compound  symmetry  system  functional  remark  result  observed
PdNiMgSrSi$_{2}$  Cm  -  DFT (PBEsol)  -  cell volume per atom 18 Å^3/atom  -
TiCaN$_{2}$O$_{8}$  C2/m  -  HSE06 hybrid DFT  -  calculated minimum vertical band gap 3.336 eV  -
LuAsO$_{4}$ (lutetium arsenate)  P4/nbm  -  DFT (PBEsol)  -  formation energy -2.4 eV/atom  -
Na6CdSn2  C2/m  -2% biaxial strain in the (100) plane  DFT (PBEsol)  -  cell volume per atom 28 Å^3/atom  -
SnAg$_{2}$MgS$_{4}$  P$\bar{4}$2m  -  DFT (PBEsol)  without LO-TO splitting  highest phonon wavenumber at q = 0 (without LO–TO splitting) 338 cm-1  -
Pd$_{4}$MgO$_{8}$  R$\bar{3}$m  +3.6% shear deformation between [11$\bar{2}$0] and [1$\bar{1}$00]  DFT-LDA  doubtful: the cells may differ in a second way, such as a distortion that only some of them made, so their differences needn't come from the stated change  DOS within ~0.4 eV of E$_{F}$ 0.497 states/eV per atom  -
Ge$_{6}$O  P$\bar{3}$1m  -  GFN1-xTB (tight binding)  doubtful  lowest optical-branch frequency at the BZ center (negative for an imaginary mode) -200.9 cm-1  -
AuRhSe2  P63/mmc  +6.75% shear strain between [0001] and [11-20]  LC-ωPBE  -  calculated E$_{gap}$ 5.0 eV  -
Ga4NP3  P3m1  at 3 GPa  sX-LDA  -  calculated E$_{gap}$ 0.0 eV  -
GaNi$_{2}$Ti  P4/mmm  lattice fixed to that of TiNi$_{2}$Al  DFT (PBEsol)  -  lowest optical-branch frequency at the BZ center (negative for an imaginary mode) 138.7 cm-1  -
Mn4Ru8SbAs3  Pm-3m  -1.5% uniaxial strain along [001]  PET-OMat-S (machine-learned potential)  -  energy difference ΔE with respect to the unstrained lattice 1.789 meV per atom; applied uniaxial stress (σ > 0 for tension) -2.741 GPa  -
MoPt2Co  Cmcm  -  DFT (PBEsol)  -  crystallographic density D$_{x}$ 16.41 g/cm³; mean distance to the closest neighbouring atom 2.631 Å; lattice constant a 5.338 Å; unit-cell parameter b 9.444 Å; lattice parameter c 4.375 Å; average Pt-site bond length (12 nearest neighbors) 2.701 Å  -
C$_{7}$H$_{6}$BrN$_{3}$O$_{4}$S$_{2}$  P1  -  rVV10  doubtful: the cell isn't fully relaxed  lowest optical-branch frequency at the BZ center (negative for an imaginary mode) 51.67 cm-1  -
baddeleyite titanium dioxide  -  -  DFT (PBEsol)  -  Debye temperature from elastic wave velocities 734.5 K  TiO2 (rutile, P42/mnm): Debye temperature 758 K
Sc$_{2}$Rb$_{2}$Sb$_{2}$S  I4/mmm  -  WC  -  DOS within ~0.2 eV of E$_{F}$ 0.273 states/eV per atom  -
zincblende cadmium sulfide  F$\bar{4}$3m  +0.75% shear deformation between [110] and [001]  r2SCAN meta-GGA  -  harmonic average of the effective mass of holes over crystal directions 0.351 m₀; energy difference ΔE with respect to the unstrained lattice 0.116 meV per atom; shear stress 0.194 GPa  unstrained CdS (phase not stated): hole mass 0.81 m_e (1.7 K, cyclotron resonance)
AgCo$_{4}$Pd  F$\bar{4}$3m  -  PBEsol+DMFT  -  largest lasting magnetic moment of any d shell in the paramagnetic regime 1.265 μ_B; max. instantaneous d moment 1.732 μ_B; m*/m$_{band}$ 3.824  -
C$_{42}$H$_{24}$N$_{16}$O$_{2}$  P$\bar{1}$  -  rVV10  -  polycrystalline shear modulus in the Voigt-Reuss-Hill approximation 5.90 GPa; Hill-averaged Young's modulus 15.80 GPa; Poisson's ratio from the Hill-averaged bulk and shear moduli 0.339  -
CdNi$_{6}$Ta  P4/mmm  -3% (001) biaxial strain  LAK  -  DOS within ~0.2 eV of E$_{F}$ 0.839 states/eV per atom; energy difference ΔE with respect to the unstrained lattice 14.92 meV per atom; mean in-plane stress (negative in compression) -6.803 GPa  -
Ti3HfMn4  Fmmm  -  DFT (PBEsol)  -  formation energy -0.2 eV/atom  -
Co4Pd3Ni2  C2/m  -  EAM (force field)  -  lowest optical-branch frequency at the BZ center (negative for an imaginary mode) 123.2 cm-1  -
B-type scandium oxide  C2/m  under 6 GPa pressure  r2SCAN+D3(BJ)  -  calculated E$_{gap}$ 4.1 eV  Sc2O3 (Ia-3) at ambient pressure: band gap 5.9 eV (single crystal)
MgLaCa  I4mm  -  WC  doubtful: it includes the strain energy of another functional's geometry  formation energy 0.0 eV/atom  -
ordered ScAl$_{0.5}$In$_{0.5}$Se$_{3}$  Cm  -  rev-vdW-DF2  -  cell volume per atom 25 Å^3/atom  -